First-principles data

monolayer WSe2, etch step O3(g) → O (on 1 Se) + O2 (near the surface, with no covalent bond to it) (O3 breaking its O-O bond), 1.51 nm² cell; r2SCAN+rVV10 (remark: not checked against measurements); ΔE_ads before reaction (negative if bound) -0.33 eV
4H-SiC, F–Si complex (FC–SiC), 4H polytype, charge -1, on the C site with 4 Si at 1.89 Å, atom: Si with 4 Si at 2.17 to 2.21 Å, part of the defect; r2SCAN ΔSCF (remark: such values missed their lab check; the frozen core may make Si's shifts 10 to 20% too large); Si 2p core-level binding energy shift relative to the average over Si sites in the perfect crystal -3.23 eV; Si 2p initial-state CLS vs. site-averaged Si in the defect-free host -2.85 eV; final-state contribution to the Si 2p core-level shift relative to the average over Si sites in the perfect crystal -0.38 eV
monoclinic ZrO2, Ba atom occupying a Zr lattice site (BaZr), charge -1, spin 1/2, about C1 symmetry, nucleus: Ba with 8 O at 2.39 to 3.28 Å, part of the defect, 4.45 Å from the atom with the most spin; PBEsol on HSE06 geometries (remark: this charge is never the stable one); Ba-137 NQCC -112 MHz; N↑ − N↓ in the atom's Voronoi cell 0.027 electrons
ordered Mg0.125Zn0.875Se (No. 216), Nb atom occupying a Zn lattice site (NbZn), ordered alloy, 4b site with 4 Se nearest neighbors at an average distance of 2.47 Å, under the growth conditions most favorable for the defect, Δμ_Nb = -0.35 eV and Δμ_Zn = -0.17 eV relative to the elemental phases; r2SCAN with HSE06 band edges (remark: an unsure finite-size correction; not checked against measurements); defect formation energy of the +3 charge state for E_F at the valence band edge -0.42 eV
anatase TiO2 (I41/amd), Co on Ti's site, charge -1, spin 2, about Cs symmetry, nucleus: O with 2 Ti at 1.87 to 1.94 Å and 1 Co at 2.02 Å, 2.02 Å from the atom with the most spin; DD-PBE0 on HSE06 geometries; ¹⁷O hyperfine coupling (A_xx + A_yy + A_zz)/3 -16.3 MHz; electron–nuclear dipolar coupling constant T for ¹⁷O (A∥ = A_iso + 2T) -3.15 MHz; C_Q(¹⁷O) -1.96 MHz; N↑ − N↓ in the atom's Voronoi cell 0.088 electrons
GaSb (F-43m), recoiling Sb atom, bonded to 4 Ga, 144-atom cell at 0 K, kicked along [0.17 -1 0.01], 48° from pointing at a bonded neighbour, on a line that passes 1.8 Å from the Ga atom 4.8 Å ahead, one trajectory after a recoil of 15.7 eV; RPBE on r2SCAN geometries (remark: not checked against measurements); stored energy E_stored of the displacement damage after structural relaxation 1.27 eV
adsorbate-free Rh(111), O atom (bonded to C and Ti) of intact adsorbed Ti(OMe)4, adsorbed at a surface density of 1.01 × 10¹⁴ per cm²; r2SCAN on r2SCAN+rVV10 geometries; ground-state Bader charge of O -1.14 e; Bader charge on O in the core-hole state, including the charge of the hole -0.69 e; Bader electrons gained by the adsorbate upon core-hole creation (overestimates the charge transfer) 0.65
amorphous Ga-Zn mixed oxide with a molar Ga-to-Zn ratio of 1:1, O atom (bonded to 2 Ga and 1 Zn; 3.38 Å from the defect) at interstitial H (charge -1; as H on metal; nearest metals Zn at 1.6 Å, Zn at 1.8 Å, Ga at 2.9 Å, Zn at 3.2 Å and Zn at 3.3 Å); LAK on r2SCAN geometries (remark: such values missed their lab check; a learned potential made the glass; usually not the lowest form at this charge); C_Q(¹⁷O) 5.35 MHz
the aqueous cleavage of the Si-Sb bond of SiF3-SbH2 (a cluster model of antimony-doped silicon) by HF, 3 further explicit waters, etchant at 1 mol/L, associative path; B3LYP-D4/C-PCM (remark: this method missed its lab check); increase in Gibbs energy at 25 °C across the pair of points setting the barrier in ωB97M-V 80.7 kJ/mol
gas-phase abstraction Rh(C2H4)2(acac) + NH2 → Rh(CH3C(O)CHC(CH2)O)(C2H4)2 + NH3, acac: acetylacetonate; transition-state theory with Eckart tunneling on r2SCAN-D4//ωB97X-D3(BJ) (remark: not checked against measurements); decadic logarithm of the reaction rate constant in cm³ per molecule per second at 100 °C in the high-pressure limit -13.4; decadic logarithm of the reaction rate constant in cm³ per molecule per second at 200 °C in the high-pressure limit -13.3; decadic logarithm of the reaction rate constant in cm³ per molecule per second at 300 °C in the high-pressure limit -13.2; decadic logarithm of the reaction rate constant in cm³ per molecule per second at 400 °C in the high-pressure limit -13.1
elementary step WO2Cl* → WO2* + Cl* on the Si termination of tetragonal WSi2(112) at 12.9 nm⁻² O precoverage, 1.24 nm² surface supercell; rev-vdW-DF2 (remark: this method missed its lab check on clean surfaces' barriers; the saddle has no imaginary mode on a rigid slab; the surface itself rearranges; the layer rearranges into a higher form than its reference, and a lower one may exist; may include a further rebuilding of the surface); ΔE_a,app (covered − clean), with gas-phase reference states 1.51 eV
C (Fd-3m), N on C's site next to interstitial H, net spin 1 μB at charge +1 and 0 μB at charge 0; r2SCAN meta-GGA (remark: such barriers missed their lab check, and real ones can be far lower); E_b,p (classical, CC diagram, q = 0 before capture) 0.00 eV; Marcus barrier for hole capture in charge state 0 0.00 eV
an extra Cl atom in amorphous Ta75Si25, in one cell, at the most stable site, with nearby atoms Ta 2.41, Ta 2.42, Ta 2.45, Ta 2.54, Ta 2.57, Si 2.74, Si 2.75 Å away; r2SCAN meta-GGA (remark: a most stable site has a host atom moved to another place, and a lower one may have been missed; a learned potential made the glass); QTAIM charge on Cl -0.97 e; estimated partial volume per Cl atom 18.5 Å^3; Δr_max over all host atoms (found for Si) 4.55 Å
rearranged form of amorphous Al2O3 with F, then modified (O replaced by 2 F: 0.9 per nm²), recoil ejection of AlF from the surface, single trajectory, E_recoil = 27.5 eV, AlF with its bridging ligands kicked collectively along the outward normal, 3 Al–O + 1 Al–F + 1 F–Al bonds to the surface, Al depth 3.95 Å below the top atom, cell area 1.11 nm², 0 K; r2SCAN molecular dynamics (remark: a learned potential made the glass); force on AlF at 5.09 fs (positive back toward the surface) 9.10 eV/Å; force on AlF at 10.61 fs (positive back toward the surface) 12.69 eV/Å; force on AlF at 16.87 fs (positive back toward the surface) 12.09 eV/Å; force on AlF at 23.86 fs (positive back toward the surface) 6.38 eV/Å; force on AlF at 33.2 fs (positive back toward the surface) 2.90 eV/Å; force on AlF at 43.93 fs (positive back toward the surface) 2.11 eV/Å
near-interface O vacancy plus H at the 4H-SiC(0001)/Al2O3 interface, a-Al2O3, 0.8 Å from interface 1 with the Si-terminated (0001) face of 4H-SiC; r2SCAN meta-GGA (remark: one site in one model; not checked against measurements); binding energy of H relative to a free H atom (positive if bound), charge state +1 before and after binding 3.88 eV
regular interfacial Si-N bond at polar 4H-SiC faces covered by nitrided SiO2, 1.2 Å into the 4H-SiC from interface 2, the C face, (000-1), of 4H-SiC against nitrided SiO2, total charge 0, reaction: Si-N + H2 → Si-H + H-N; HSE06 + transition-state theory with a kT/h prefactor (remark: one path at one site in one model; not checked against measurements); log10 of the forward rate constant (s⁻¹) from the ZPE-corrected barrier at 125 °C -9.6; log10 of the forward rate constant (s⁻¹) from the ZPE-corrected barrier at 400 °C -0.2; log10 of the backward rate constant in s⁻¹, including ZPE correction, at 125 °C 5.2; log10 of the backward rate constant in s⁻¹, including ZPE correction, at 400 °C 8.6